DFT results

Crystal	Space group	Case	Method	Remark	Substitution energy E_sub [eV]
Pd2Si	P31m	Li substituting for Pd (4-fold site), 1 in 18	DFT (LDA)	doubtful: it includes the strain energy of another functional's geometry	0.40
Sc₃In₂Al₃N₈	P2/m, monoclinic	substitutional Sn impurity at the Al site (site 1 of 2), site fraction 1/6	DFT-r2SCAN	-	4.61
Mo2GaC MAX phase	P63/mmc	Cl substituting for C, 1 in 8	PET-MAD-S 1.6 (machine-learned potential)	-	2.30
TiFe₂Al₅	I4/mmm, tetragonal	substitutional Cd impurity at the Al site (13-fold site), site fraction 1/20	MACE-MPA-0 (machine-learned potential)	doubtful: it relaxed to a cell whose proportions differ from the given one's by over 8%	1.79